DFT results

cubic InAgRbCsCl6 (F-43m) by GGA-PBEsol => ΔE_f -1.4 eV atom⁻¹
orthorhombic Pt3Ge3BC (Amm2) by MACE-MPA-0 (machine-learned potential) => ΔE_f 0.3 eV atom⁻¹
tetragonal GaInY2As4 (gallium indium yttrium arsenide) (P4/mmm) by LAK (remark: doubtful: it includes the strain energy of another functional's geometry) => ΔE_f -0.7 eV atom⁻¹
orthorhombic Y2TiO5 (yttrium titanium oxide) (Cmcm) by MACE-MPA-0 (machine-learned potential) => ΔE_f -3.5 eV atom⁻¹
monoclinic HfWO5 (hafnium tungsten oxide) (Pm) by GGA-PBEsol (remark: doubtful: it includes the strain energy of another functional's geometry) => ΔE_f -2.7 eV atom⁻¹
monoclinic ZnSnSeTe (Pm) by RPBE (remark: doubtful: it includes the strain energy of another functional's geometry) => ΔE_f -0.3 eV atom⁻¹
trigonal Sn3SSeTe (P3m1) by LDA => ΔE_f -0.4 eV atom⁻¹
rhombohedral SrAl2TiO6 (strontium aluminum titanium oxide) (R32) by GGA-PBE => ΔE_f -2.8 eV atom⁻¹
wurtzite AlP (P6_3mc) by LDA => ΔE_f -0.6 eV atom⁻¹ [experimental value: AlP (sphalerite, F-43m): formation enthalpy = -166.6 kJ/mol]
tetragonal intermetallic Ni3Cu (I4/mmm) by BLYP (remark: doubtful: it includes the strain energy of another functional's geometry) => ΔE_f 0.0 eV atom⁻¹
orthorhombic PdS2 (Pbca) by SCAN (remark: doubtful: it includes the strain energy of another functional's geometry) => ΔE_f -0.4 eV atom⁻¹ [experimental value: formation enthalpy = -19.4 kcal/mol, or -0.28 eV/atom (298 K)]
cubic intermetallic TiNi2Ag (Fm-3m) by PET-OMat-S (machine-learned potential) => ΔE_f -0.1 eV atom⁻¹